DFT results

* wurtzite AlN, vacancy-S pair (V_Al–S_N), charge 0, spin 1, about Cs symmetry, nucleus: N with 3 Al at 1.88 to 1.89 Å, with the most spin, mean of 2 alike: HSE principal component of A(¹⁴N) with the smallest absolute value -3.58 MHz, intermediate-magnitude principal value of the ¹⁴N hyperfine tensor -3.74 MHz, principal ¹⁴N hyperfine coupling constant of largest magnitude 52.6 MHz, core-polarization contribution to the ¹⁴N isotropic hyperfine coupling constant -18.6 MHz
* Ru(PF3)2 on Ru/Si-terminated CsCl-type RuSi(110) precovered with 14.4 Si atoms per square nanometre, simulation cell of 0.97 nm² in the surface plane: RPBE//rev-vdW-DF2 (remark: the same calculation in rev-vdW-DF2 missed its lab check on clean surfaces; the surface itself rearranges; the layer rearranges into a higher form than its reference, and a lower one may exist) E_f (vs. Ru(s), HF(g), PH3(g), H2(g)) -3.93 eV, adsorption energy penalty vs. the clean surface (positive = weaker binding) -1.14 eV
* (0001) face of low quartz (α-SiO2), terminated by geminal silanols at 9.7 per nm², F atom (bonded to Si; one of 2 alike) of intact adsorbed SiF2, at a coverage of 0.70/nm²: PBEsol ΔSCF on r2SCAN+rVV10 geometries (remark: its lab check passed, but had no case like this) BE(F 1s) relative to E_vac of the surface prior to adsorption (single-line experimental calibration) 691.23 eV
* free-standing monolayer h-BN with a four-atom hole (one N and its three neighbours) whose 6 rim atoms each carry one H, plus one adsorbed Re atom, adsorbed state, relaxed: r2SCAN+rVV10 QB(Re) 0.05 e, m_Hirshfeld(Re) 4.90 Bohr magnetons, N↑ − N↓ 5 Bohr magnetons, shortest Re–H distance d_min 3.06 Å, shortest Re–B distance d_min 3.14 Å
* elementary step SiH2Cl2(ads) → SiHCl2(ads) + H(ads) on CH2CHCH2-precovered (2.9 nm⁻²) δ-Ni2Si(100) with Ni termination, indexed in the b < a < c setting, simulation cell of 1.05 nm² in the surface plane: rev-vdW-DF2 (remark: the layer rearranges into a higher form than its reference, and a lower one may exist) Si–H distance in the transition state, breaking bond 1.95 Å, TS imaginary mode frequency with a frozen slab (absolute value) 177 cm-1, Bader charge on the adsorbate in the transition state (net) -0.19 e, zero-point energy contribution to the forward activation barrier -0.04 eV
* amorphous In-Ga-O with In:Ga = 2:1, O atom (neighbours In at 2.08 Å (which has 5 O), In at 2.15 Å (5 O), In at 2.24 Å (6 O)), quenched structure 4, no defects, broadening of 1 eV, energy axis shifted so the ZnO peak matches experiment: LAK with a full core hole on r2SCAN geometries (remark: not checked against measurements; a learned potential made the glass) peak absorption cross section at the oxygen K edge (1st peak out of 3) 0.77 Mb, O K-edge XAS intensity at the top of peak 2 of 3 (as a cross section) 0.76 Mb, O K-edge NEXAFS cross section at the 3rd of 3 maxima 0.80 Mb
* the reaction H2O2* → 2 OH* on Ir(111) precovered with 1.9 (MeCp) per nm², 1.61 nm² cell: r2SCAN+rVV10//rev-vdW-DF2 (remark: the same calculation in rev-vdW-DF2 missed its lab check on clean surfaces' barriers; any barrier to entering the layer is left out; no saddle was found on the path) E_max(proposed path) − E(gas-phase reactant) -0.84 eV
* the reaction cyclo[CH2CH2CH2CH2CH2]* → cyclo[CH2CH2CH2CH2CH]* + H* on Mo/Si-terminated tetragonal MoSi2(110): rev-vdW-DF2 (remark: this method missed its lab check) activation energy (Ea) relative to the adsorbed reactant state 0.97 eV, Ea,app (from the gas-phase reactant) 0.34 eV
* AlF2I adsorbed on Al-terminated Ni2Al3(10-11): detailed balance with unit sticking on RPBE//rev-vdW-DF2 (remark: the same calculation in rev-vdW-DF2 missed its lab check on binding energies) log10 of the desorption rate constant in s⁻¹ at 200 °C -3.7, log10 of the desorption rate constant in s⁻¹ at 300 °C -0.1, log10 of the desorption rate constant in s⁻¹ at 400 °C 2.3
* Si0.5Ge0.5(100)-2×1 with one Cl saturating the dangling bond of each dimer atom, etch step (*Ge)2SiCl2 + H(g) → (*Ge)SiHCl2 + *Ge• (H• breaking the Si-Ge back bond, from the Si side; once the site has reacted with 1 Cl2), starting coordination of one Si at the site: 2 Cl at 2.03, 2.09 Å + 2 Ge at 2.37, 2.43 Å, scissile bond 2.43 Å, A_cell = 1.22 nm²: HSE06-D3(BJ)//r2SCAN+rVV10 with a ωB97M-V cluster correction (remark: not checked against measurements; includes the strain of a crowded layer; one random arrangement of the alloy) ΔE_ads prior to reaction (< 0 when bound) 0.01 eV, ΔE_rxn from isolated reactants to product -1.72 eV
* amorphous oxide with a metal composition of In:Ga:Zn = 3:2:1, O atom (bonded to 3 In and 1 Zn; 3.55 Å from the defect) at an O vacancy (charge 0; the missing O was bonded to 3 In; nearest metals In at 1.7 Å, In at 2.0 Å, In at 2.3 Å, Ga at 3.0 Å and Ga at 3.5 Å): LAK on r2SCAN geometries (remark: such values missed their lab check; a learned potential made the glass) nuclear quadrupole coupling constant C_Q of ¹⁷O -2.48 MHz
* the aqueous cleavage of the Si-N bond of Si(NH2)(OH)2-NH2 (a cluster model of silicon nitride) by H3PO4, 3 further explicit waters, etchant at 1 mol/L, associative path: ωB97M-V/SMD//B3LYP-D4 (remark: this method missed its lab check) G(INT2, adduct) − G(separated reactants) at 25 °C -17.0 kJ mol⁻¹, Gibbs energy of the third reaction intermediate (adduct) minus the summed Gibbs energies of the individual reactants at 25 °C -65.6 kJ mol⁻¹
* diamond cubic Si (Fd-3m), Au on Si's site next to interstitial Cr, in its lowest form at each charge: DD-r2SCAN minimum principal component of the elastic dipole tensor for q = 0 (positive = expansive) 2.6 eV, median of the three elastic dipole tensor eigenvalues for the defect with charge 0 (positive when the crystal tends to expand) 2.6 eV, highest principal component of the elastic dipole tensor, P_max (charge state 0, positive for expansion of the host) 12.2 eV
* monolayer ZrSSe on monolayer PtSe2, Se-Zr-S from the bottom, in the stacking halfway between AbC AbC and AbC BcA, stacking listed bottom to top, anions in uppercase, layers strained to a common in-plane lattice constant: optB86b-vdW (remark: not checked against measurements) potential step (top vacuum minus bottom vacuum) -31.7 mV
* SiH2Cl2* → SiH2Cl* + Cl* on F-precovered, Si-terminated NbSi2(10-12) (16.3 F/nm²), simulation cell of 1.53 nm² in the surface plane: harmonic transition-state theory on r2SCAN+rVV10//rev-vdW-DF2 (remark: the same calculation in rev-vdW-DF2 missed its lab check on clean surfaces' barriers; the layer has a lower arrangement that the search missed; the barrier may be far too high, as the path may not begin at the reactant's lowest pose; the surface itself rearranges; counts from the reactant's rearranged layer; the top may be too high, as its layer is in a higher form than the reactant's; may include a further rebuilding of the surface) base-10 logarithm of the reaction probability per incident gas molecule at 300 °C, if not blocked by the layer -53.0
* O vacancy near the interface of amorphous SiO2 on one-layer MoS2, 3.2 Å into the amorphous SiO2 from interface 1, total charge 0, reaction: Si-Si + H2 → Si-H + H-Si: RPBE (remark: one path at one site in one model; may include a change elsewhere in the stack; not checked against measurements) forward energy barrier 2.37 eV, back-reaction barrier, Eb,rev 2.90 eV, reaction energy (negative = exothermic) -0.52 eV
* gas-phase silylation Hf(N(CH3)2)3Cp + SiH4 → Hf(N(CH3)2)2(SiH3)Cp + HN(CH3)2: ωB97X-D3(BJ) 298 K reaction entropy at 1 bar 33.3 J/(mol K), ZPE correction to ΔH_rxn 11.5 kJ mol⁻¹
* amorphous In-Ga-Zn oxide (In:Ga:Zn = 3:1:2), O atom (of a hydroxyl; neighbours Zn at 2.14 Å (which has 4 O), In at 2.22 Å (6 O), Zn at 2.23 Å (5 O); H at 0.965 Å; 0.97 Å from the defect) at interstitial H (charge -1; as a hydroxyl; nearest metals Ga at 2.6 Å, In at 2.7 Å, In at 2.7 Å, Zn at 2.8 Å and Zn at 2.8 Å): LAK on r2SCAN geometries (remark: such values missed their lab check; a learned potential made the glass; metals trap two of the electrons, and in HSE06 such forms are almost never as stable as charge +1; includes a lasting rearrangement of the glass) nuclear quadrupole coupling constant C_Q of ¹⁷O -6.62 MHz, EFG asymmetry parameter η 0.29
* SiO2 on Si0.5Ge0.5(001) coherently strained to Si, Si dangling bond (backed by two Si and one Ge, a centre of the Pb family) near the interface, 0.9 Å into the Si0.5Ge0.5 from interface 1, total charge 0, reaction: Si-Cl + H2O → Si-OH + HCl: HISS (remark: one path at one site in one model; not checked against measurements) energy of the reaction's starting structure, taking the isolated uncharged passivated site plus H2O in vacuum as zero 0.28 eV, energy of the transition state with respect to a lone neutral passivated site and a free H2O molecule 0.99 eV, FS energy vs. lone neutral passivated center and H2O(g) 0.72 eV
* bare Ag(111), ordered monolayer of the amine C10H6F17N (R-NH2 → RNH2*, R = 1H,1H,2H,2H-perfluorodecyl), 2.32 molecules per nm², 1 per cell: optB88-vdW on rev-vdW-DF2 geometries (remark: this kind of calculation missed its lab check; such changes were mostly too negative; noisy by about 0.05 eV) work function change upon coating -0.90 eV
* Zn substituting for Cu at the coincidence interface of Al-terminated θ-CuAl2(001) with TiN(001), substituting for Cu 2.2 Å from the interface plane, one solute atom per 0.72 nm², matched at 1:4 surface cells, rotated by 0°, TiN strained by 0.3% and 0.3%: r²SCAN (remark: not checked against measurements; an idealized interface, with no sites tried inside the TiN) segregation energy from substitutional solution in the CuAl2 bulk (negative when the solute is bound) 0.19 eV
* (001)Ge/Al2O3 structure, Ge atom (bonded to 1 O at 1.86 Å, 1 F at 2.02 Å and 3 Ge at 2.49 to 2.69 Å; bonded to the added F; 0.2 Å into the Ge from the interface) at a Ge dangling bond (backed by three Ge) with added F (charge 0; 0.1 Å into the amorphous Al2O3 from the interface) in a stack: r2SCAN ΔSCF on HSE06 geometries (remark: atoms' shifts narrowly missed their lab check; one small model of the interface; includes a wider rearrangement of the stack) Ge 2p core-level shift relative to the mean binding energy inside defect-free Ge 0.72 eV
* m-ZrO2, Nb-F pair (Nb_Zr–F_O), charge 0, spin 1, on the O site with 3 Zr at a mean 2.09 Å, about C1 symmetry, nucleus: O with 3 Zr at 2.14 to 2.27 Å and 1 Nb at 2.28 Å, 2.28 Å from the atom with the most spin: r2SCAN on HSE06 geometries ¹⁷O NQCC -0.50 MHz, spin density integrated over the atom's Voronoi cell 0.044 electrons
* TiB2 (P6/mmm), migration of the C interstitial, fastest diffusion direction, in the (001) plane, p(CH4) = p(H2) = 1 bar, assuming a dilute solution and no compound formation: RPBE + harmonic transition-state theory on rescaled r2SCAN geometries and vibrations (remark: not checked against measurements; one hop wasn't confirmed by a DFT saddle, so a barrier may be higher; reaching this path from the most stable site may cost more) log₁₀ of the permeability Φ (atoms m⁻¹ s⁻¹) at 100 °C -68.6, log₁₀ of the permeability Φ (atoms m⁻¹ s⁻¹) at 400 °C -26.0, log₁₀ of the permeability Φ (atoms m⁻¹ s⁻¹) at 800 °C -6.0
* pristine α-Al2O3(1-102), ordered monolayer of C6H6O (R-OH → RO* + H*, R = phenyl, H* on a surface anion), 4.11 molecules/nm², 2 per cell: rev-vdW-DF2 (remark: this kind of calculation missed its lab check; such tilts were far too large) mean tilt angle θ of the tails relative to the surface normal 35.5 °
* GaAs (F-43m), Si_Ga at the As core of the vacancy-type Frank partial, Burgers vector b = 1/3⟨111⟩, dislocation line ∥ ⟨110⟩, stacking fault plane (111), most stable core found, defect spacing along the line 16.0 Å: r²SCAN (remark: not checked against measurements; includes the potential of a charged line, which depends on the cell) +1/-1 charge-state transition energy at the dislocation core, referenced to the bulk valence band edge 0.63 eV
* AlGaSb2 (P-4m2), Ba at the Ga position, alloy with ordered site occupancies, growth conditions best suited to forming the defect, μ_Ba − μ_Ba(elemental) = -2.47 eV, μ_Ga − μ_Ga(elemental) = -0.3 eV: r2SCAN+rVV10 with HSE06 band edges (remark: not converged with the cell's size; not checked against measurements) formation energy E_f of the defect with charge 0 for a Fermi level at the top of the valence band 3.15 eV, formation energy E_f of the defect with charge -1 for a Fermi level at the top of the valence band 3.36 eV, formation energy with the Fermi level at midgap 2.81 eV
* HfC (Fm-3m), Cl trapped at a vacancy of C, Cl next to 6 Hf: r²SCAN (remark: not checked against measurements) vacancy trapping energy of interstitial chlorine neglecting zero-point energy (positive when trapping is favorable) 5.32 eV, vacancy trapping energy of interstitial chlorine with zero-point correction (positive when trapping is favorable) 5.32 eV
* Ga–N bond scission in GaCl2(H2O)-NH2, a molecular model of GaN, via acidic hydrolysis with H3O⁺ in water, 3 more waters included explicitly, 1 mol dm⁻³ etchant, proceeds by hydrolysis: ωB97M-V/SMD//B3LYP-D4 (remark: this method missed its lab check; includes the metal's uptake of water; the metal may hold too few waters) G(reactant complex) − G(separated reactants) at 25 °C 8.8 kJ mol⁻¹
* clean (10-10) facet of GaN, ordered monolayer of the amine C18H39N (R-NH2 → RNH2*, R = octadecyl), 4.06 molecules/nm², 2 per cell: optB88-vdW on rev-vdW-DF2 geometries (remark: this kind of calculation missed its lab check; such changes were mostly too negative; protons moved, so the layer isn't quite the equation's product) work function shift ΔΦ on coating (vacuum-level step, excluding band bending) -1.68 eV
* gas-phase protolysis Rh(C2H4)2(acac) + HI → Rh(C2H4)2I + Hacac, Hacac: acetylacetone (enol), acac: acetylacetonate: ωB97X-D3(BJ) length of the reacting Rh–O bond in the first reactant 2.05 Å, BO_Mayer(Rh–O) of the reacting bond in reactant 1 0.72, Hirshfeld partial charge on the Rh atom of the first reactant 0.36 e, R_H–I (reacting bond in reactant 2) 1.61 Å, Mayer bond index for the H-I bond that reacts in the second reactant 0.99
* TiC (Fm-3m), Sc migration by the vacancy mechanism, on Ti's site, paired with a vacancy of Ti: PBEsol on r2SCAN geometries (remark: the same calculation in r2SCAN missed its lab check; an upper bound; a lower path may be missing) activation energy for diffusion with a frozen-in vacancy concentration 6.13 eV